Computed values

the aqueous cleavage of the Si-N bond of Si(NH2)3-NH2 (a cluster model of silicon nitride) by water (helped by acetic acid), 3 further explicit waters, etchant at 1 mol/L, associative path | ωB97M-V/SMD//B3LYP-D4 (remark: this method missed its lab check; ωB97M-V's Si-N barriers are far below those from measured etch rates) | largest free energy barrier at 25 °C measured from the reactants or any preceding minimum 37.3 kJ mol⁻¹ | log10 of the Eyring rate constant per bond (s⁻¹) at 25 °C and 1 M etchant 6.3
gas-phase reaction Al(NEt2)3 + NH3 → Al(NH2)(NEt2)2 + HNEt2 | PBE0-D3(BJ) | modulus of the imaginary harmonic frequency of the transition structure 1314 cm-1 | transition-state N-H bond length (bond being broken) 1.264 Å | transition-state Al-N bond length (bond being broken) 1.956 Å | R_TS(N-H) for bond formation 1.372 Å | R_TS(Al-N) for bond formation 1.949 Å
the gas-phase oxidative addition Co(CO)2(NO) + CH3CH2I → Co(C2H5)I(CO)2(NO) | PW6B95-D3(BJ)//ωB97X-D3(BJ) (remark: the same calculation in ωB97M-V missed its lab check on activation energies; spin-contaminated; backside and radical paths weren't searched) | enthalpy barrier at 298 K with respect to the free reactants on the singlet potential energy surface 56.4 kJ mol⁻¹
unmodified anatase TiO2(101), etch step CHF3(g) → CHF2 (on 1 O and 1 Ti) + F (on 1 Ti) (CHF3 breaking its C-F bond), 1.16 nm² supercell | r2SCAN+rVV10 | Bader atomic charge of the reacting titanium atom in the transition-state structure 2.38 e | Bader atomic charge of the reacting oxygen atom in the transition-state structure -1.10 e | Bader atomic charge of the reacting carbon atom in the transition-state structure 1.70 e | Bader atomic charge of the reacting fluorine atom in the transition-state structure -0.68 e
a free-standing (110) film of 8 cation layers cut from monoclinic (P21/c) ZrO2, 2×1 cell, bare | r2SCAN+rVV10 (remark: not checked against measurements) | average surface M–O_2c bond length 1.99 Å | mean net Bader charge of surface O coordinated to 2 metal atoms -1.25 e | average surface M–O_3c bond length 2.12 Å | mean net Bader charge of surface O coordinated to 3 metal atoms -1.32 e
C–Re pair (neutral atoms, isolated), lowest-energy spin-unrestricted solution found | scalar-relativistic r2SCAN | expectation value of the total spin-squared operator S² at r = 0.2 Å 0.75 | expectation value of the total spin-squared operator S² at r = 0.25 Å 0.75 | expectation value of the total spin-squared operator S² at r = 0.3 Å 0.75 | expectation value of the total spin-squared operator S² at r = 0.35 Å 0.75 | expectation value of the total spin-squared operator S² at r = 0.4 Å 0.75 | expectation value of the total spin-squared operator S² at r = 0.45 Å 0.75
amorphous InGaZnO4, O atom (bonded to 1 In and 3 Zn; 3.63 Å from the defect) at interstitial H (charge +1; as a hydroxyl; nearest metals Ga at 2.4 Å, Ga at 2.5 Å, In at 2.5 Å, In at 2.6 Å and Zn at 3.3 Å) | r2SCAN meta-GGA (remark: such values missed their lab check; a learned potential made the glass) | ¹⁷O quadrupole coupling C_Q (eQV_zz/h) 1.91 MHz | EFG asymmetry parameter η 0.65
aqueous Si(OH)3-NHSi(CH3)3 + F⁻ reaction (Si–N cleavage, SiCN cluster model), 3 extra explicit H2O, [etchant] = 1 M, associative pathway | LC-ωPBE-D3(BJ)/SMD//B3LYP-D4 (remark: this method missed its lab check) | G(reactant complex) − G(separated reactants) at 25 °C 21.3 kJ mol⁻¹ | ΔG(INT1, adduct) at 25 °C relative to separated reactants 50.5 kJ mol⁻¹ | ΔG‡(TS2, H transfer) measured from the separated reactants at 25 °C 73.3 kJ mol⁻¹ | Gibbs energy ΔG of the 2nd intermediate (addition complex) relative to the infinitely separated reactants at 25 °C 57.2 kJ mol⁻¹ | Gibbs energy ΔG of transition state 3 (hydrogen transfer step) with respect to infinitely separated reactants at 25 °C 56.6 kJ mol⁻¹ | Gibbs energy ΔG at 25 °C of the third intermediate (an adduct) referenced to infinitely separated reactants 44.3 kJ mol⁻¹
gas-phase reaction AlH2F → AlH + HF | CCSD(T)//PBE0-D3(BJ) (remark: not checked against measurements) | reaction enthalpy at 298 K 297.0 kJ mol⁻¹
amorphous In-Zn-O with In:Zn = 1:3, In atom (bonded to 6 O at 2.10 to 2.63 Å), quenched, defect-free, sample ID 3 | r2SCAN meta-GGA (remark: such values missed their lab check, which had only other elements; a learned potential made the glass) | nuclear quadrupole interaction constant C_Q(¹¹⁵In) 235 MHz | EFG asymmetry parameter η 0.70
Ag at the bcc Mo Σ5 (210)[001] symmetric tilt GB, one solute per 0.89 nm² of GB, occupying the most loosely packed Mo site | r2SCAN meta-GGA (remark: this method missed its lab check) | energy change on moving the solute from a substitutional site in bulk Mo to the segregation site -1.20 eV
C-type Y2O3, tungsten interstitial defect | r2SCAN with HSE06 band edges (remark: a lower state may be missing; an unsure finite-size correction; a charge may not be stable) | zero-phonon line for hole capture in charge state +2 3.14 eV | d_FC (hole capture, initial charge state +2) 0.87 eV | average phonon energy for hole capture in charge state +2 60 meV | lower bound on the HR factor for hole capture at charge +2 14.6 | classical NMP hole-capture barrier (initial charge state +2) 1.49 eV | PL band width W(300 K) for hole capture by the +2 state 0.59 eV
gaseous ScH2, name: scandium dihydride | PBE0-D3(BJ)//ωB97X-D3(BJ) (remark: not checked against measurements; a ground state's spin is unsure) | AIE 6.74 eV
dissociative electron attachment to gas-phase GeH(CF3) forming CF3⁻ and GeH | B2GP-PLYP-D3(BJ)//ωB97X-D3(BJ) (remark: not checked against measurements) | E_th (thermochemical, 0 K) 0.99 eV
bare W(110), reaction HfCp(NMe2)3 → C11H22HfN3* + H* (by C-H scission; HfCp(NMe2)3 = (cyclopentadienyl)tris(dimethylamido)hafnium) at a full inhibitor layer of (dimethylamino)trimethylsilane (bound by SiMe3(NMe2) → SiC5H14N* + ½ H2; 2.0 per nm²), less one molecule per cell,, 1.48 nm² cell, gas at 10 Pa | transition-state theory on optB88-vdW//r2SCAN+rVV10 (remark: not checked against measurements; an unconfirmed saddle; with estimated vibrations) | Arrhenius activation energy E_a with the adsorbed state as initial state, T = 250 °C 0.92 eV | base-10 logarithm of the unimolecular rate constant from the adsorbed state in s⁻¹ at 250 °C 4.2 | lg(k_rev/s⁻¹), T = 250 °C 0.5 | log10 of the reaction probability at 250 °C -0.9
quartz (SiO2) in P3221, carbon–arsenic complex (C_Si–As_Si), charge +1, C1 symmetry, local vibrational mode: the highest of 2 | r2SCAN meta-GGA (remark: its lab check passed, but had no case like this) | harmonic vibrational frequency 1515 cm-1 | harmonic LVM frequency (defect carbon as ¹³C instead of ¹²C) 1475 cm-1 | ω_harm (¹⁶O→¹⁸O, one O at 1.28 Å from defect C) 1502 cm-1